Computed values

We ran RPBE//rev-vdW-DF2 on the reaction Ru(acac)3(g) + 9 O2(g) → Ru(s) + 9 CO2(g) + 6 CO(g) + 21/2 H2(g) (acac: acetylacetonate) (remark: this method missed its lab check, putting depositions too far uphill) and found that its electronic reaction energy is -27.98 eV, its reaction free energy with each gas at 1 bar (200 °C) is -39.99 eV, its reaction free energy with each gas at 1 bar (300 °C) is -42.02 eV and its reaction free energy with each gas at 1 bar (400 °C) is -44.08 eV.
When B on Ga's site next to a vacancy of Ga in wurtzite GaN (P63mc) (net spin 2 μB at charge -1 and 1 μB at charge -2) is calculated with HISS (remark: such values missed their lab check), the vertical emission energy if radiative (electron capture at charge -1) is 1.04 eV, the vertical photoionization energy (electron release from charge -2) is 2.48 eV, the vertical emission energy if radiative (hole capture at charge -2) is 1.58 eV and the vertical photoionization energy (hole release from charge -1) is 3.01 eV.
We ran B3LYP-D4/C-PCM on the third intermediate in the aqueous cleavage of the Si-O bond of Si(OH)3-OSn(OH)3 (a cluster model of a silicate of Sn) by H3PO4 (3 further explicit waters, etchant at 1 mol/L, associative path; at this point: adduct) and found that its Si-O distance (bond to the leaving group) is 1.709 Å.
We ran PBEsol on HSE06 geometries on Fe at the Si position (FeSi) in sinoite (Si₂N₂O) (charge +1, spin 3/2, about C1 symmetry, nucleus: N with 2 Si at 1.74 to 1.76 Å and 1 Fe at 1.80 Å, 1.8 Å from the atom with the most spin) (remark: the ground state is unsure; the sign means little, as η is near 1) and found that its quadrupole coupling eQVzz/h of ¹⁴N is 2.22 MHz.
When the reaction Hf* + 4 F* + Sn(acac)2(g) → Hf vacancy + HfF3(acac)(g) + SnF(acac)(g) at a top Hf atom (originally bonded to 6 F) on amorphous HfF4 (1.39 nm² cell) is calculated with ωB97M-V//r2SCAN+rVV10 (remark: r2SCAN+rVV10 missed its lab check on which materials etch; one site of one small amorphous model), the overall reaction energy per atom removed is 2.53 eV.
We ran DFT (r2SCAN) on a free-standing 0.65 nm thick (110) film of ZrN (Fm-3m) (4 atomic layers) (remark: magnetic here, unlike the bulk, perhaps spuriously; functionals differ widely on its moments) and found that its density of states at the Fermi level is 0.438 states/(eV atom).
When an O atom (bonded to 1 Ga and 2 Zn; 3.47 Å from the defect) at an O vacancy (charge 0; the missing O was bonded to 1 Ga and 2 Zn; nearest metals Ga at 1.5 Å, Zn at 1.6 Å, Zn at 2.0 Å, Zn at 3.5 Å and Zn at 3.6 Å) in amorphous 1:1:2 indium-gallium-zinc oxide is calculated with DFT (r2SCAN) (remark: such values missed their lab check; a learned potential made the glass), the quadrupole coupling C_Q of ¹⁷O is 5.01 MHz and the field-gradient asymmetry η is 0.58.
When a Zn atom (bonded to 4 O and 1 H; to 5 O without the defect; 1.75 Å from the defect) at interstitial H (charge -1; as H on metal; nearest metals Zn at 1.6 Å, Zn at 1.8 Å, Ga at 2.6 Å, Zn at 2.7 Å and In at 3.2 Å) in non-crystalline InGaZnO₄ is calculated with HSE06 on r2SCAN geometries (remark: such values missed their lab check; a learned potential made the glass; usually not the lowest form at this charge), the quadrupole coupling C_Q of ⁶⁷Zn is -15.1 MHz.
When host Zn-O bond close to the interface of an amorphous HfO₂ film on amorphous InGaZn₄O₇ (1.9 Å into the amorphous InGaZn4O7 from interface 2, total charge 0, reaction: among the atoms of Zn-O + HF, a step that breaks Zn-O, Zn-F, O-Hf, Hf-O and O-H and forms Zn-F, O-Hf, O-H and Hf-O) is calculated with hybrid DFT (HSE06) (remark: one path at one site in one model; may include a change elsewhere in the stack; not checked against measurements), the reaction energy (final less initial state) is 0.38 eV.
When O at an interstitial site (Oᵢ) in 1T-HfS₂ is calculated with r2SCAN+rVV10 with HSE06 band edges (remark: a further charge may be stable; a lower state may be missing), the highest stable charge is 0.00 e and the lowest stable charge is -2 e.
We ran rev-vdW-DF2 on B in place of one Ta atom 3.3 Å below the Si-terminated TaSi2(10-12) surface (B relaxes off the site) (remark: metastable, as the impurity lies lower away from the site) and found that its height of B above the clean surface's top atoms is -3.23 Å, its displacement of B from the lattice site is 1.18 Å, its distance from B to the nearest Si is 2.04 Å, its Bader charge of B is -1.35 e and its largest displacement of a host atom is 1.06 Å.
We ran r2SCAN with HSE06 band edges on Ga at the Mg position (GaMg) in normal spinel MgAl₂O₄ (μi = μi(pure element) for every species) (remark: not checked against measurements) and found that its formation energy with Fermi level in mid gap is 1.93 eV and its most stable charge with Fermi level in mid gap is 1 e.